crystal & symmetry & method & remark & CBM effective mass [m_e] \\
\hline
Zn2AlInN2O2 & Pc & mBJ & - & 0.28 \\
CI$_2$Y$_2$ & P$\bar{3}$m1 & HSE12s+SOC & - & 0.46 \\
CuRb$_5$Sb$_2$ & R$\bar{3}$m & AM05 & - & 0.17 \\
AlCs$_2$F$_4$H & P4/mmm & MGGAC & - & 0.87 \\
AlGa$_6$InS$_2$Te$_6$ & Cm & rev-vdW-DF2 & - & 0.37 \\
Ba$_2$F$_6$Mg & I4/mmm & HSE12s+SOC & - & 0.65 \\
CdHgMg$_2$Te$_4$ & Cm & r²SCAN & - & 0.10 \\
YAgOSe & R-3m & r²SCAN+rVV10 & - & 0.35 \\
Ba2Zn2PAsO & Cm & GAM & - & 0.33 \\
Ca$_2$I$_6$Mn & P$\bar{3}$1m & r²SCAN+rVV10 & doubtful & 1.64 \\
Hf$_2$S$_5$TeZr & P1 & rev-vdW-DF2 & doubtful & 0.54 \\
Cs6KNaS4 & I-42m & GGA-PBEsol & - & 0.35 \\